First-principles data

C15b Ni₅Zr was studied in r2SCAN, where its volume equals 12.2 Å³ per atom.